Relaxed structures from a DFT study of the reaction O-MoF5* + H2O → O-MoF4(OH)* + HF (co-reactant's ligand exchange; following O-H* + MoF6 → O-MoF5* + HF; the grafted Mo is bonded to one O and one OH of the surface) on amorphous InGaZnO4 with 6.9 OH per nm²

They can include metastable forms and reference structures, such as a clean host or a free molecule. Learned potentials proposed many of the starting structures, and made any amorphous part.

A slab (F5Ga12H15In12MoO56Zn12), relaxed in r2SCAN+rVV10 with the first 49 atoms held:
113
Lattice="10.829 0 0 0.3179 10.7511 0 0 0 27.5" pbc="T T F"
H 6.159 1.301 6.038
H 9.985 6.903 6
O 6.706 1.677 6.732
H 1.831 8.44 6.737
O 10.09 6.826 6.95
O 8.868 9.608 7.05
H 6.772 5.285 7.134
O 2.513 8.651 7.381
H 3.297 10.146 7.561
Zn 3.717 7.121 7.902
Zn 6.086 3.032 8.03
O 6.423 4.947 7.963
O 2.601 5.678 8.016
In 7.698 0.346 8.124
Zn 0.766 6.134 8.088
Ga 9.493 8.29 8.071
O 3.888 10.652 8.162
O 5.386 7.717 8.442
O 4.489 2.702 9.114
O 0.259 7.92 9.051
O 1.716 3.176 9.243
Zn 1.709 9.127 9.236
Ga 4.83 9.322 9.173
O 7.258 2.042 9.269
In 2.622 1.39 9.402
H 9.552 5.044 9.396
O 10.501 5.272 9.447
O 6.345 10.305 9.376
O 8.415 7.617 9.45
In 3.377 4.463 9.578
In 6.727 6.307 9.645
O 9.246 10.389 9.787
O 0.994 0.127 9.881
O 3.435 8.629 10.243
In 5.629 1.426 10.6
O 8.09 4.944 10.619
O 4.987 5.459 10.582
Ga 10.218 0.599 10.681
O 9.913 2.411 10.734
Zn 8.079 2.971 10.749
In 10.23 7.105 10.838
In 7.68 9.351 10.783
In 0.573 3.853 10.89
O 3.678 0.929 11.12
O 2.184 5.177 11.183
Zn 4.381 7.154 11.381
O 6.287 7.765 11.385
O 6.467 2.804 11.964
Zn 2.419 8.977 11.968
O 0.553 8.521 11.874
O 6.589 0.078 11.978
O 1.536 2.34 12.117
O 10.39 5.528 12.202
Zn 5.665 4.572 12.267
Ga 8.675 4.967 12.44
O 8.761 8.323 12.45
O 9.957 0.354 12.523
Ga 2.885 1.168 12.864
O 3.297 7.305 12.902
Ga 7.114 7.55 13.06
Ga 10.277 9.347 13.093
O 8.902 3.283 13.19
O 7.174 5.718 13.218
In 2.302 5.43 13.285
O 3.033 10.098 13.337
In 10.774 2.178 13.478
In 6.629 1.299 13.574
O 4.261 4.55 13.627
O 4.478 1.588 13.936
O 5.944 8.406 14.164
Zn 3.998 8.55 14.267
O 1.676 1.364 14.481
O 0.99 4.054 14.537
O 1.179 6.615 14.692
Ga 4.761 3.237 14.775
O 10.756 9.661 14.838
O 6.623 2.944 14.992
Ga 8.42 3.36 15.008
O 7.4 0.051 15.091
H 4.504 0.457 15.095
H 1.695 7.344 15.128
H 6.158 5.934 15.213
Zn 1.83 10.34 15.219
O 9.723 2.099 15.435
O 9.131 4.949 15.502
Ga 6.879 9.238 15.505
O 8.33 8.063 15.555
Ga 0.193 5.384 15.728
O 2.597 8.619 15.683
O 4.982 10.428 15.721
Zn 9.197 0.308 15.772
F 4.313 6.564 15.998
In 1.599 2.628 16.116
O 6.549 5.886 16.099
O 3.713 3.138 16.304
Zn 10.261 8.466 16.292
Ga 8.426 6.418 16.404
H 2.9 8.389 16.572
H 4.602 10.648 16.58
O 10.244 6.695 16.911
O 1.522 0.738 17.03
H 3.971 3.795 16.978
O 6.036 8.375 17.059
O 0.963 4.335 17.153
O 10.038 10.102 17.392
H 0.786 0.5 17.609
Mo 5.443 6.8 17.557
F 4.958 4.973 17.936
H 0.643 4.477 18.048
F 3.743 7.482 18.038
F 7.495 6.442 18.081
H 9.44 10.032 18.141
F 5.609 6.978 19.385

A slab (F5Ga12H15In12MoO56Zn12), relaxed in r2SCAN+rVV10 with the first 49 atoms held:
113
Lattice="10.829 0 0 0.3179 10.7511 0 0 0 27.5" pbc="T T F"
H 6.159 1.301 6.038
H 9.985 6.903 6
O 6.706 1.677 6.732
H 1.831 8.44 6.737
O 10.09 6.826 6.95
O 8.868 9.608 7.05
H 6.772 5.285 7.134
O 2.513 8.651 7.381
H 3.297 10.146 7.561
Zn 3.717 7.121 7.902
Zn 6.086 3.032 8.03
O 6.423 4.947 7.963
O 2.601 5.678 8.016
In 7.698 0.346 8.124
Zn 0.766 6.134 8.088
Ga 9.493 8.29 8.071
O 3.888 10.652 8.162
O 5.386 7.717 8.442
O 4.489 2.702 9.114
O 0.259 7.92 9.051
O 1.716 3.176 9.243
Zn 1.709 9.127 9.236
Ga 4.83 9.322 9.173
O 7.258 2.042 9.269
In 2.622 1.39 9.402
H 9.552 5.044 9.396
O 10.501 5.272 9.447
O 6.345 10.305 9.376
O 8.415 7.617 9.45
In 3.377 4.463 9.578
In 6.727 6.307 9.645
O 9.246 10.389 9.787
O 0.994 0.127 9.881
O 3.435 8.629 10.243
In 5.629 1.426 10.6
O 8.09 4.944 10.619
O 4.987 5.459 10.582
Ga 10.218 0.599 10.681
O 9.913 2.411 10.734
Zn 8.079 2.971 10.749
In 10.23 7.105 10.838
In 7.68 9.351 10.783
In 0.573 3.853 10.89
O 3.678 0.929 11.12
O 2.184 5.177 11.183
Zn 4.381 7.154 11.381
O 6.287 7.765 11.385
O 6.467 2.804 11.964
Zn 2.419 8.977 11.968
O 0.553 8.519 11.882
O 6.591 0.079 11.967
O 1.547 2.35 12.125
O 10.389 5.535 12.206
Zn 5.663 4.568 12.268
Ga 8.674 4.972 12.44
O 9.972 0.352 12.53
O 8.764 8.325 12.462
Ga 2.9 1.163 12.879
O 3.279 7.279 12.89
Ga 7.116 7.559 13.062
Ga 10.282 9.348 13.108
O 8.903 3.286 13.184
O 7.171 5.725 13.214
In 2.306 5.399 13.292
O 3.035 10.086 13.347
In 10.78 2.186 13.475
In 6.641 1.303 13.563
O 4.258 4.523 13.618
O 4.494 1.564 13.946
O 5.948 8.414 14.163
Zn 4.02 8.505 14.196
O 1.687 1.376 14.484
O 0.979 4.085 14.538
O 1.225 6.637 14.732
Ga 4.758 3.216 14.783
O 10.772 9.636 14.862
O 7.444 0.03 15.023
O 6.625 2.943 14.989
Ga 8.417 3.374 15.002
H 4.626 0.439 15.211
H 6.149 5.902 15.184
H 1.736 7.343 15.166
Zn 1.798 10.362 15.25
O 9.731 2.12 15.43
O 9.122 4.972 15.483
Ga 6.829 9.282 15.531
O 8.274 8.095 15.632
Ga 0.182 5.409 15.742
Zn 9.196 0.333 15.764
O 2.916 8.856 15.781
O 5.197 10.531 15.926
F 4.261 6.456 15.972
In 1.579 2.643 16.124
O 6.526 5.844 16.075
H 4.377 10.069 16.189
O 3.68 3.151 16.287
Zn 10.175 8.497 16.338
Ga 8.387 6.415 16.411
H 2.997 8.392 16.629
O 10.214 6.709 16.91
O 1.388 0.765 17.027
H 3.971 3.771 16.983
O 5.949 8.293 17.047
O 0.94 4.352 17.157
O 9.982 10.143 17.41
Mo 5.386 6.717 17.537
H 0.636 0.548 17.594
F 4.975 4.871 17.92
F 3.657 7.338 18.016
H 0.627 4.494 18.055
F 7.451 6.389 18.076
H 9.362 10.101 18.143
F 5.542 6.906 19.364

A slab (F4Ga12H14In12MoO56Zn12), relaxed in r2SCAN+rVV10 with the first 49 atoms held:
111
Lattice="10.829 0 0 0.3179 10.7511 0 0 0 27.5" pbc="T T F"
H 6.159 1.301 6.038
H 9.985 6.903 6
O 6.706 1.677 6.732
H 1.831 8.44 6.737
O 10.09 6.826 6.95
O 8.868 9.608 7.05
H 6.772 5.285 7.134
O 2.513 8.651 7.381
H 3.297 10.146 7.561
Zn 3.717 7.121 7.902
Zn 6.086 3.032 8.03
O 6.423 4.947 7.963
O 2.601 5.678 8.016
In 7.698 0.346 8.124
Zn 0.766 6.134 8.088
Ga 9.493 8.29 8.071
O 3.888 10.652 8.162
O 5.386 7.717 8.442
O 4.489 2.702 9.114
O 0.259 7.92 9.051
O 1.716 3.176 9.243
Zn 1.709 9.127 9.236
Ga 4.83 9.322 9.173
O 7.258 2.042 9.269
In 2.622 1.39 9.402
H 9.552 5.044 9.396
O 10.501 5.272 9.447
O 6.345 10.305 9.376
O 8.415 7.617 9.45
In 3.377 4.463 9.578
In 6.727 6.307 9.645
O 9.246 10.389 9.787
O 0.994 0.127 9.881
O 3.435 8.629 10.243
In 5.629 1.426 10.6
O 8.09 4.944 10.619
O 4.987 5.459 10.582
Ga 10.218 0.599 10.681
O 9.913 2.411 10.734
Zn 8.079 2.971 10.749
In 10.23 7.105 10.838
In 7.68 9.351 10.783
In 0.573 3.853 10.89
O 3.678 0.929 11.12
O 2.184 5.177 11.183
Zn 4.381 7.154 11.381
O 6.287 7.765 11.385
O 6.467 2.804 11.964
Zn 2.419 8.977 11.968
O 0.561 8.512 11.87
O 6.588 0.073 11.988
O 1.527 2.347 12.137
O 10.397 5.543 12.208
Zn 5.663 4.556 12.268
Ga 8.679 4.982 12.434
O 8.761 8.326 12.443
O 9.96 0.342 12.517
Ga 2.884 1.182 12.869
O 3.294 7.313 12.897
Ga 7.116 7.547 13.052
Ga 10.287 9.338 13.086
O 8.918 3.314 13.184
O 7.178 5.723 13.226
In 2.307 5.431 13.288
O 3.032 10.106 13.338
In 10.746 2.163 13.475
In 6.497 1.244 13.618
O 4.281 4.621 13.65
O 4.422 1.673 13.887
Zn 4.025 8.549 14.223
O 5.968 8.468 14.157
O 1.621 1.352 14.503
O 1.007 4.064 14.549
Ga 4.743 3.264 14.772
O 1.238 6.618 14.75
O 10.763 9.636 14.83
O 6.601 2.935 14.979
Ga 8.396 3.344 14.986
O 7.292 0.044 15.193
H 6.133 5.923 15.231
H 1.765 7.328 15.183
Zn 1.822 10.332 15.191
O 9.67 2.055 15.396
O 8.419 7.945 15.466
Ga 7.035 9.121 15.5
O 9.152 4.887 15.572
O 2.746 8.727 15.711
Zn 9.151 0.296 15.814
Ga 0.224 5.364 15.759
F 4.311 6.59 16.007
In 1.64 2.631 16.11
O 6.541 5.913 16.11
O 3.72 3.204 16.321
Zn 10.297 8.435 16.29
Ga 8.461 6.36 16.446
H 3.035 8.479 16.601
O 10.283 6.671 16.94
H 3.935 3.904 16.964
O 5.99 8.469 16.96
O 1.332 0.791 17.104
O 1 4.316 17.183
O 9.823 9.997 17.397
Mo 5.457 6.88 17.547
H 1.94 0.59 17.823
H 10.593 10.413 17.806
F 4.895 5.11 18.018
F 3.758 7.582 18.042
H 0.606 4.396 18.055
O 7.448 6.442 18.076
H 7.716 6.86 18.902
F 5.643 7.217 19.384

A slab (F4Ga12H14In12MoO56Zn12), relaxed in r2SCAN+rVV10 with the first 49 atoms held:
111
Lattice="10.829 0 0 0.3179 10.7511 0 0 0 27.5" pbc="T T F"
H 6.159 1.301 6.038
H 9.985 6.903 6
O 6.706 1.677 6.732
H 1.831 8.44 6.737
O 10.09 6.826 6.95
O 8.868 9.608 7.05
H 6.772 5.285 7.134
O 2.513 8.651 7.381
H 3.297 10.146 7.561
Zn 3.717 7.121 7.902
Zn 6.086 3.032 8.03
O 6.423 4.947 7.963
O 2.601 5.678 8.016
In 7.698 0.346 8.124
Zn 0.766 6.134 8.088
Ga 9.493 8.29 8.071
O 3.888 10.652 8.162
O 5.386 7.717 8.442
O 4.489 2.702 9.114
O 0.259 7.92 9.051
O 1.716 3.176 9.243
Zn 1.709 9.127 9.236
Ga 4.83 9.322 9.173
O 7.258 2.042 9.269
In 2.622 1.39 9.402
H 9.552 5.044 9.396
O 10.501 5.272 9.447
O 6.345 10.305 9.376
O 8.415 7.617 9.45
In 3.377 4.463 9.578
In 6.727 6.307 9.645
O 9.246 10.389 9.787
O 0.994 0.127 9.881
O 3.435 8.629 10.243
In 5.629 1.426 10.6
O 8.09 4.944 10.619
O 4.987 5.459 10.582
Ga 10.218 0.599 10.681
O 9.913 2.411 10.734
Zn 8.079 2.971 10.749
In 10.23 7.105 10.838
In 7.68 9.351 10.783
In 0.573 3.853 10.89
O 3.678 0.929 11.12
O 2.184 5.177 11.183
Zn 4.381 7.154 11.381
O 6.287 7.765 11.385
O 6.467 2.804 11.964
Zn 2.419 8.977 11.968
O 0.56 8.509 11.879
O 6.594 0.074 11.988
O 1.529 2.349 12.126
O 10.396 5.544 12.209
Zn 5.659 4.554 12.268
Ga 8.679 4.98 12.433
O 8.759 8.331 12.448
O 9.967 0.344 12.522
Ga 2.885 1.178 12.871
O 3.289 7.307 12.896
Ga 7.114 7.544 13.051
Ga 10.288 9.341 13.089
O 8.923 3.311 13.181
O 7.178 5.72 13.225
In 2.302 5.429 13.289
O 3.04 10.101 13.333
In 10.762 2.17 13.478
In 6.494 1.241 13.618
O 4.279 4.62 13.652
O 4.429 1.673 13.879
O 5.953 8.455 14.155
Zn 4.006 8.552 14.223
O 1.655 1.361 14.484
O 1.001 4.059 14.553
Ga 4.739 3.261 14.771
O 1.224 6.619 14.754
O 10.745 9.65 14.845
O 6.601 2.929 14.981
Ga 8.394 3.338 14.978
O 7.273 0.034 15.206
H 6.123 5.927 15.217
H 1.76 7.324 15.188
Zn 1.824 10.36 15.249
O 9.667 2.05 15.396
O 8.407 7.928 15.452
Ga 7.02 9.104 15.493
O 9.152 4.879 15.568
O 2.716 8.711 15.704
Zn 9.144 0.284 15.77
Ga 0.219 5.357 15.761
F 4.301 6.585 16.009
In 1.633 2.618 16.12
O 6.529 5.904 16.097
O 3.709 3.199 16.312
Zn 10.303 8.41 16.26
Ga 8.448 6.344 16.436
H 3.014 8.503 16.601
O 10.267 6.666 16.948
O 1.403 0.752 17.041
H 3.934 3.882 16.97
O 5.999 8.45 16.971
O 0.993 4.312 17.182
O 9.93 10.025 17.37
Mo 5.448 6.859 17.546
H 0.641 0.555 17.599
F 4.902 5.085 18.014
H 0.652 4.43 18.072
O 7.44 6.4 18.069
F 3.759 7.548 18.057
H 9.326 9.965 18.114
H 7.698 6.757 18.924
F 5.652 7.19 19.387

A slab (F4Ga12H14In12MoO56Zn12), relaxed in r2SCAN+rVV10 with the first 49 atoms held:
111
Lattice="10.829 0 0 0.3179 10.7511 0 0 0 27.5" pbc="T T F"
H 6.159 1.301 6.038
H 9.985 6.903 6
O 6.706 1.677 6.732
H 1.832 8.44 6.737
O 10.09 6.826 6.95
O 8.868 9.608 7.05
H 6.772 5.285 7.134
O 2.513 8.651 7.381
H 3.297 10.146 7.561
Zn 3.717 7.121 7.902
Zn 6.086 3.032 8.03
O 6.423 4.947 7.963
O 2.601 5.678 8.016
In 7.698 0.346 8.124
Zn 0.766 6.134 8.088
Ga 9.493 8.29 8.071
O 3.888 10.652 8.162
O 5.386 7.717 8.442
O 4.489 2.702 9.114
O 0.259 7.92 9.051
O 1.716 3.176 9.243
Zn 1.709 9.127 9.236
Ga 4.83 9.322 9.173
O 7.258 2.042 9.269
In 2.622 1.39 9.402
H 9.552 5.044 9.396
O 10.501 5.272 9.447
O 8.415 7.617 9.45
O 6.345 10.305 9.376
In 3.377 4.463 9.578
In 6.727 6.307 9.645
O 9.246 10.39 9.787
O 0.994 0.127 9.881
O 3.435 8.628 10.243
In 5.629 1.426 10.6
O 8.09 4.944 10.619
O 4.987 5.459 10.582
Ga 10.218 0.599 10.681
O 9.913 2.411 10.734
Zn 8.079 2.971 10.749
In 10.23 7.105 10.838
In 7.68 9.351 10.783
In 0.573 3.853 10.89
O 3.678 0.929 11.12
O 2.184 5.177 11.183
Zn 4.381 7.154 11.381
O 6.286 7.765 11.385
O 6.467 2.804 11.964
Zn 2.419 8.978 11.968
O 0.56 8.508 11.879
O 6.594 0.074 11.988
O 1.529 2.349 12.126
O 10.397 5.545 12.209
Zn 5.659 4.554 12.267
Ga 8.679 4.98 12.432
O 8.759 8.331 12.449
O 9.967 0.344 12.522
Ga 2.885 1.178 12.871
O 3.29 7.307 12.896
Ga 7.114 7.543 13.05
Ga 10.288 9.341 13.089
O 8.924 3.312 13.181
O 7.178 5.72 13.225
In 2.303 5.429 13.288
O 3.041 10.101 13.333
In 10.763 2.17 13.479
In 6.495 1.242 13.618
O 4.28 4.62 13.651
O 4.43 1.673 13.879
O 5.954 8.453 14.157
Zn 4.007 8.553 14.222
O 1.656 1.361 14.484
O 1.002 4.059 14.553
Ga 4.741 3.261 14.769
O 1.226 6.618 14.754
O 10.746 9.649 14.846
O 6.602 2.93 14.98
Ga 8.395 3.339 14.978
O 7.273 0.034 15.207
H 6.125 5.929 15.217
H 1.762 7.323 15.188
Zn 1.825 10.36 15.249
O 9.667 2.05 15.395
O 8.41 7.93 15.459
Ga 7.022 9.104 15.493
O 9.153 4.879 15.569
O 2.719 8.711 15.704
Zn 9.145 0.283 15.772
Ga 0.221 5.357 15.761
F 4.301 6.582 16.013
In 1.637 2.619 16.118
O 6.531 5.906 16.098
O 3.712 3.2 16.312
Zn 10.306 8.41 16.262
Ga 8.451 6.344 16.439
H 3.016 8.503 16.601
O 10.271 6.666 16.949
O 1.408 0.753 17.041
H 3.937 3.882 16.969
O 6 8.449 16.973
O 0.995 4.312 17.181
O 9.933 10.026 17.372
Mo 5.45 6.859 17.548
H 0.647 0.556 17.601
F 4.906 5.084 18.017
H 0.662 4.434 18.073
O 7.441 6.398 18.07
F 3.761 7.546 18.06
H 9.332 9.967 18.117
H 7.698 6.753 18.927
F 5.656 7.191 19.388

A slab (F4Ga12H14In12MoO56Zn12), relaxed in r2SCAN+rVV10 with the first 49 atoms held:
111
Lattice="10.829 0 0 0.3179 10.7511 0 0 0 27.5" pbc="T T F"
H 6.159 1.301 6.038
H 9.985 6.903 6
O 6.706 1.677 6.732
H 1.832 8.44 6.737
O 10.09 6.826 6.95
O 8.868 9.608 7.05
H 6.772 5.285 7.134
O 2.513 8.651 7.381
H 3.297 10.146 7.561
Zn 3.717 7.121 7.902
Zn 6.086 3.032 8.03
O 6.423 4.947 7.963
O 2.601 5.678 8.016
In 7.698 0.346 8.124
Zn 0.766 6.134 8.088
Ga 9.493 8.29 8.071
O 3.888 10.652 8.162
O 5.386 7.717 8.442
O 4.489 2.702 9.114
O 0.259 7.92 9.051
O 1.716 3.176 9.243
Zn 1.709 9.127 9.236
Ga 4.83 9.322 9.173
O 7.258 2.042 9.269
In 2.622 1.39 9.402
H 9.552 5.044 9.396
O 10.501 5.272 9.447
O 8.415 7.617 9.45
O 6.345 10.305 9.376
In 3.377 4.463 9.578
In 6.727 6.307 9.645
O 9.246 10.39 9.787
O 0.994 0.127 9.881
O 3.435 8.628 10.243
In 5.629 1.426 10.6
O 8.09 4.944 10.619
O 4.987 5.459 10.582
Ga 10.218 0.599 10.681
O 9.913 2.411 10.734
Zn 8.079 2.971 10.749
In 10.23 7.105 10.838
In 7.68 9.351 10.783
In 0.573 3.853 10.89
O 3.678 0.929 11.12
O 2.184 5.177 11.183
Zn 4.381 7.154 11.381
O 6.286 7.765 11.385
O 6.467 2.804 11.964
Zn 2.419 8.978 11.968
O 0.564 8.509 11.879
O 6.588 0.078 11.98
O 1.529 2.355 12.129
O 10.405 5.544 12.211
Zn 5.684 4.574 12.274
Ga 8.681 4.988 12.428
O 8.763 8.328 12.432
O 9.955 0.349 12.516
Ga 2.884 1.198 12.86
O 3.288 7.321 12.894
Ga 7.117 7.543 13.098
Ga 10.27 9.347 13.066
O 8.921 3.32 13.187
O 7.184 5.715 13.212
In 2.3 5.429 13.265
O 3.04 10.118 13.325
In 10.743 2.169 13.469
In 6.481 1.216 13.629
O 4.252 4.612 13.617
O 4.413 1.673 13.908
O 5.977 8.536 14.158
Zn 4.071 8.598 14.155
O 1.611 1.338 14.478
O 0.962 4.03 14.526
Ga 4.748 3.287 14.751
O 1.301 6.559 14.799
O 10.778 9.652 14.814
O 6.592 2.926 14.996
Ga 8.383 3.329 14.977
O 7.32 0.004 15.16
H 1.835 7.277 15.216
Zn 1.877 10.303 15.169
O 8.349 7.818 15.307
O 9.666 2.055 15.405
O 9.122 4.875 15.594
Ga 7.038 9.092 15.555
O 2.794 8.65 15.666
Zn 9.158 0.304 15.812
Ga 0.237 5.306 15.761
In 1.669 2.609 16.084
O 5.622 6.372 16.161
Zn 10.328 8.4 16.16
O 3.711 3.295 16.303
Ga 8.556 6.39 16.43
H 3.132 8.544 16.568
H 3.734 4.154 16.773
O 10.342 6.689 16.907
O 1.411 0.728 17.008
O 6.119 8.651 17.123
O 0.894 4.217 17.222
O 9.5 9.811 17.295
F 3.578 5.735 17.484
H 1.831 0.528 17.849
H 1.479 4.698 17.821
O 7.39 6.271 17.845
Mo 5.278 6.701 17.783
H 6.286 9.172 17.917
F 3.905 7.984 18.028
H 9.998 10.108 18.061
H 7.732 6.436 18.732
F 5.425 5.143 18.784
F 5.95 7.545 19.387

A slab (F5Ga12H15In12MoO56Zn12), relaxed in r2SCAN+rVV10 with the first 49 atoms held:
113
Lattice="10.829 0 0 0.3179 10.7511 0 0 0 27.5" pbc="T T F"
H 6.159 1.301 6.038
H 9.985 6.903 6
O 6.706 1.677 6.732
H 1.831 8.44 6.737
O 10.09 6.826 6.95
O 8.868 9.608 7.05
H 6.772 5.285 7.134
O 2.513 8.651 7.381
H 3.297 10.146 7.561
Zn 3.717 7.121 7.902
Zn 6.086 3.032 8.03
O 6.423 4.947 7.963
O 2.601 5.678 8.016
In 7.698 0.346 8.124
Zn 0.766 6.134 8.088
Ga 9.493 8.29 8.071
O 3.888 10.652 8.162
O 5.386 7.717 8.442
O 4.489 2.702 9.114
O 0.259 7.92 9.051
O 1.716 3.176 9.243
Zn 1.709 9.127 9.236
Ga 4.83 9.322 9.173
O 7.258 2.042 9.269
In 2.622 1.39 9.402
H 9.552 5.044 9.396
O 10.501 5.272 9.447
O 6.345 10.305 9.376
O 8.415 7.617 9.45
In 3.377 4.463 9.578
In 6.727 6.307 9.645
O 9.246 10.389 9.787
O 0.994 0.127 9.881
O 3.435 8.629 10.243
In 5.629 1.426 10.6
O 8.09 4.944 10.619
O 4.987 5.459 10.582
Ga 10.218 0.599 10.681
O 9.913 2.411 10.734
Zn 8.079 2.971 10.749
In 10.23 7.105 10.838
In 7.68 9.351 10.783
In 0.573 3.853 10.89
O 3.678 0.929 11.12
O 2.184 5.177 11.183
Zn 4.381 7.154 11.381
O 6.287 7.765 11.385
O 6.467 2.804 11.964
Zn 2.419 8.977 11.968
O 0.553 8.521 11.874
O 6.589 0.077 11.978
O 1.536 2.34 12.117
O 10.389 5.528 12.202
Zn 5.665 4.572 12.267
Ga 8.675 4.967 12.44
O 8.761 8.323 12.449
O 9.957 0.354 12.523
Ga 2.885 1.168 12.864
O 3.297 7.305 12.902
Ga 7.114 7.55 13.06
Ga 10.277 9.347 13.093
O 8.903 3.283 13.19
O 7.174 5.718 13.218
In 2.302 5.43 13.285
O 3.033 10.098 13.337
In 10.774 2.178 13.478
In 6.629 1.299 13.574
O 4.261 4.55 13.627
O 4.478 1.588 13.936
O 5.945 8.406 14.164
Zn 3.998 8.55 14.268
O 1.676 1.365 14.481
O 0.99 4.053 14.537
O 1.179 6.615 14.692
Ga 4.761 3.237 14.776
O 10.757 9.661 14.838
O 6.623 2.944 14.992
Ga 8.42 3.36 15.008
O 7.4 0.051 15.091
H 4.503 0.457 15.094
H 1.695 7.345 15.128
H 6.158 5.933 15.212
Zn 1.83 10.34 15.218
O 9.723 2.099 15.435
O 9.131 4.949 15.502
Ga 6.88 9.238 15.505
O 8.331 8.064 15.555
Ga 0.193 5.384 15.728
O 2.597 8.619 15.683
O 4.982 10.429 15.72
Zn 9.197 0.308 15.772
F 4.313 6.564 15.997
In 1.599 2.628 16.117
O 6.549 5.886 16.099
O 3.713 3.138 16.304
Zn 10.261 8.466 16.292
Ga 8.426 6.418 16.403
H 2.9 8.39 16.572
H 4.601 10.648 16.579
O 10.244 6.695 16.911
O 1.522 0.738 17.03
H 3.971 3.795 16.977
O 6.036 8.375 17.058
O 0.963 4.335 17.153
O 10.038 10.102 17.392
H 0.785 0.5 17.608
Mo 5.442 6.8 17.555
F 4.956 4.973 17.935
H 0.644 4.478 18.048
F 3.742 7.482 18.037
F 7.495 6.442 18.08
H 9.442 10.033 18.142
F 5.608 6.977 19.384

A slab (F5Ga12H15In12MoO56Zn12), relaxed in r2SCAN+rVV10 with the first 49 atoms held:
113
Lattice="10.829 0 0 0.3179 10.7511 0 0 0 27.5" pbc="T T F"
H 6.159 1.301 6.038
H 9.985 6.903 6
O 6.706 1.677 6.732
H 1.831 8.44 6.737
O 10.09 6.826 6.95
O 8.868 9.608 7.05
H 6.772 5.285 7.134
O 2.513 8.651 7.381
H 3.297 10.146 7.561
Zn 3.717 7.121 7.902
Zn 6.086 3.032 8.03
O 6.423 4.947 7.963
O 2.601 5.678 8.016
In 7.698 0.346 8.124
Zn 0.766 6.134 8.088
Ga 9.493 8.29 8.071
O 3.888 10.652 8.162
O 5.386 7.717 8.442
O 4.489 2.702 9.114
O 0.259 7.92 9.051
O 1.716 3.176 9.243
Zn 1.709 9.127 9.236
Ga 4.83 9.322 9.173
O 7.258 2.042 9.269
In 2.622 1.39 9.402
H 9.552 5.044 9.396
O 10.501 5.272 9.447
O 6.345 10.305 9.376
O 8.415 7.617 9.45
In 3.377 4.463 9.578
In 6.727 6.307 9.645
O 9.246 10.389 9.787
O 0.994 0.127 9.881
O 3.435 8.629 10.243
In 5.629 1.426 10.6
O 8.09 4.944 10.619
O 4.987 5.459 10.582
Ga 10.218 0.599 10.681
O 9.913 2.411 10.734
Zn 8.079 2.971 10.749
In 10.23 7.105 10.838
In 7.68 9.351 10.783
In 0.573 3.853 10.89
O 3.678 0.929 11.12
O 2.184 5.177 11.183
Zn 4.381 7.154 11.381
O 6.287 7.765 11.385
O 6.467 2.804 11.964
Zn 2.419 8.977 11.968
O 0.554 8.518 11.883
O 6.591 0.079 11.966
O 1.548 2.351 12.126
O 10.39 5.535 12.207
Zn 5.663 4.568 12.268
Ga 8.674 4.972 12.44
O 9.973 0.352 12.531
O 8.765 8.326 12.462
Ga 2.901 1.162 12.879
O 3.278 7.279 12.89
Ga 7.116 7.56 13.063
Ga 10.284 9.347 13.109
O 8.903 3.286 13.183
O 7.171 5.725 13.214
In 2.306 5.397 13.292
O 3.034 10.086 13.347
In 10.78 2.186 13.476
In 6.641 1.303 13.562
O 4.258 4.523 13.618
O 4.496 1.564 13.945
O 5.949 8.416 14.163
Zn 4.02 8.504 14.193
O 1.688 1.377 14.485
O 0.978 4.087 14.538
O 1.226 6.638 14.733
Ga 4.758 3.215 14.783
O 10.775 9.634 14.864
O 7.448 0.03 15.019
O 6.625 2.943 14.989
Ga 8.417 3.374 15.002
H 4.636 0.438 15.219
H 6.146 5.9 15.182
H 1.736 7.34 15.171
Zn 1.798 10.364 15.254
O 9.732 2.121 15.429
O 9.121 4.972 15.483
Ga 6.828 9.286 15.531
O 8.271 8.095 15.633
Ga 0.18 5.409 15.742
Zn 9.198 0.334 15.764
O 2.945 8.881 15.793
O 5.204 10.529 15.933
F 4.259 6.46 15.966
In 1.579 2.644 16.124
O 6.524 5.841 16.073
H 4.381 10.053 16.175
O 3.68 3.15 16.286
Zn 10.17 8.498 16.34
Ga 8.385 6.414 16.41
H 3.006 8.4 16.632
O 10.212 6.71 16.909
O 1.376 0.769 17.028
H 3.972 3.771 16.982
O 5.948 8.29 17.048
O 0.94 4.353 17.157
O 9.975 10.144 17.412
Mo 5.384 6.715 17.535
H 0.623 0.556 17.595
F 4.968 4.868 17.915
F 3.653 7.331 18.014
H 0.63 4.497 18.055
F 7.449 6.385 18.075
H 9.348 10.101 18.138
F 5.539 6.9 19.362
